Calculated properties

With r2SCAN+U, we obtain for a (010)-oriented surface of NiV₂O₆ (space group P2₁/c, monoclinic) a specific surface energy of 0.8 J/m2.